Computed values

Ti2Al5Si (titanium aluminum silicide) [P-4m2]
functional: r2SCAN meta-GGA
shear modulus: 105 GPa
Young's modulus: 245 GPa

MoIrSi [Pnma]
functional: r2SCAN meta-GGA
shear modulus: 136 GPa
Young's modulus: 351 GPa